{"compound": "interstitial F in a TiN(001)/m-HfO2(010)/TiN(001) stack with an excess of 7.5 O per nm²", "system": "interface 2, 10.8 Å between the defect and the outermost electrode plane, in m-phase HfO2, 9.4·10¹³ cm⁻²", "method": "r²SCAN", "remark": "one site in one model; only one void was searched; not checked against measurements", "E^f at E_F of the metal electrode, vs. F2 molecules [eV]": -2.00}
{"compound": "oxygen vacancy in TiN(001)/amorphous Ta2O5/TiN(001) capacitor stack with 5.2 nm⁻² of additional oxygen", "system": "distance to the outermost electrode plane 6.8 Å, interface 2, in am-Ta2O5, coordination 2 Ta, sheet density 8.6×10¹³ cm⁻²", "method": "LAK", "remark": "one site in one model; includes a wider rearrangement of the stack; a lone defect's would differ; not checked against measurements", "E^f at E_F of the metal electrode, vs. O2 molecules [eV]": 3.73, "energy change for transferring the O from this site into the electrode in place of an inner N, which shifts towards or into the interface (negative when favourable) [eV]": 4.07, "oxygen scavenging energy of this site, with the O filling an existing N vacancy of the electrode (negative = favorable) [eV]": -0.87, "O transfer energy from this site to the nearer interface (negative = favourable) [eV]": 0.36}
{"compound": "interstitial H in a stack of amorphous ZrO2 between TiN(001) electrodes with 5.2 extra O per nm²", "system": "depth in electrode 2.7 Å (from interface 1), sheet density 8.6×10¹³ cm⁻²", "method": "r²SCAN", "remark": "one site in one model; not checked against measurements", "E^f at E_F of the metal electrode, vs. H2 molecules [eV]": 2.38}
{"compound": "F interstitial defect in a-HfO2/a-SiO2 sandwiched by two TiN(001) electrodes with 1.7 excess O/nm²", "system": "2.6 Å inside the electrode from interface 1 (with the amorphous HfO2), 8.6×10¹³ per cm²", "method": "HSE", "remark": "one site in one model; not checked against measurements", "E^f at E_F of the metal electrode, vs. F2 molecules [eV]": 1.97}